| Crystal | Symmetry | Case | experiment | Functional | Result |
|---|---|---|---|---|---|
| SnGe | Imm2 | - | - | r2SCAN | unit cell dimension a 4.324 angstrom; lattice parameter b 4.331 angstrom; unit-cell edge length c 30.83 angstrom |
| Si5C3Ge2 | R3m | B substituting for C (site 3 of 3), 16.7% B | - | PBEsol | unit cell dimension a 3.279 angstrom; unit-cell edge length c 44.57 angstrom; avg. dopant–NN distance (4 neighbors) 1.946 angstrom; ΔV_atom/V_atom 2.812 % |
| BaCaF4 | R-3m | Lu substituting for Ba, 1 in 4 | - | PBE | unit cell dimension a 4.077 angstrom; unit-cell edge length c 20.70 angstrom; avg. dopant–NN distance (8 neighbors) 2.357 angstrom; ΔV_atom/V_atom -4.270 % |
| trigonal In4S2SeTe | #156 | Br incorporated on the S sublattice (site 2 of 2), 1 in 8 | - | PBE+D3(BJ) | unit cell dimension a 4.063 angstrom; unit-cell edge length c 16.67 angstrom; avg. dopant–NN distance (3 neighbors) 2.844 angstrom; ΔV_atom/V_atom 1.453 % |
| SnSSe | P3m1 | As substituting for Se (site 2 of 3), 1 in 12 | - | PBE+D3(BJ) | unit cell dimension a 3.740 angstrom; unit-cell edge length c 17.96 angstrom; avg. dopant–NN distance (3 neighbors) 2.728 angstrom; ΔV_atom/V_atom -0.234 % |
| α-BW | - | - | a = 3.115, c = 16.93 Å (α, MoB type), density 15.6 g/cm³ (ceramic, spark-plasma-sintered) | PBE | unit cell dimension a 3.143 angstrom; unit-cell edge length c 16.98 angstrom; ρ_calc 15.41 g/cm³; mean nearest-neighbour distance 2.111 angstrom; smallest interatomic separation 1.894 angstrom |
| triclinic Cd5HgSTe5 | #1 | - | - | PBEsol | unit cell dimension a 4.526 angstrom; lattice parameter b 8.683 angstrom; unit-cell edge length c 10.74 angstrom; ρ_calc 6.064 g/cm³; mean nearest-neighbour distance 2.721 angstrom; mean separation ⟨d⟩ between sulfur and its 4 closest neighbors 2.591 angstrom |
| monoclinic AlInN6Sc4 | #5 | C incorporated on the N sublattice (site 1 of 3), 1 in 24 | - | PBE | unit cell dimension a 5.520 angstrom; lattice parameter b 9.557 angstrom; unit-cell edge length c 5.476 angstrom; avg. dopant–NN distance (6 neighbors) 2.248 angstrom; ΔV_atom/V_atom 0.514 % |